Simulation summary

TiSnS3Se (space group #12) by PET-OMAD-S (machine-learned potential) -> wavenumber of the lowest-lying optical phonon at the Brillouin zone centre (negative if imaginary) -48.22 1/cm
Ti3Se2Te4 (space group P-3m1) by r2SCAN+D3(BJ) -> wavenumber of the lowest-lying optical phonon at the Brillouin zone centre (negative if imaginary) 22.67 1/cm
anatase (titania), uniaxially strained by +1.6% along [001] by Buckingham (force field) -> wavenumber of the lowest-lying optical phonon at the Brillouin zone centre (negative if imaginary) 222.5 1/cm
KCoO2 (space group #129) by r²SCAN (remark: not the ground state; doubtful: two programs disagree under PBEsol) -> wavenumber of the lowest-lying optical phonon at the Brillouin zone centre (negative if imaginary) 100.7 1/cm